Calculated properties

We ran HSE06 hybrid DFT on a substitutional Mg impurity at the Al site adjacent to a substitutional Ca impurity at the Al site (MgAl–CaAl) in sapphire (aluminum(III) oxide) (charge -1, spin 1/2, about C1 symmetry, nucleus: Al with 6 O at 1.85 to 1.98 Å, 1.85 Å from the atom with the most spin) and found that its quadrupole coupling eQVzz/h of ²⁷Al is -1.86 MHz, its field-gradient asymmetry η is 0.71, its net spin on the atom (in its Voronoi cell) is -0.002 electrons, its net s spin on the atom (in its PAW sphere) is -0.001 electrons and its net p spin on the atom (in its PAW sphere) is -0.003 electrons.
We ran r²SCAN on HSE06 geometries on a substitutional Y impurity at the Al site adjacent to a substitutional Hf impurity at the Al site (YAl–HfAl) in wurtzite aluminium nitride (space group P63mc, No. 186) (charge -1, spin 1, about Cs symmetry, nucleus: Al with 4 N at 1.88 to 1.90 Å, 5.44 Å from the atom with the most spin, mean of 2 alike) and found that its quadrupole coupling eQVzz/h of ²⁷Al is 1.92 MHz and its net spin on the atom (in its Voronoi cell) is 0.005 electrons.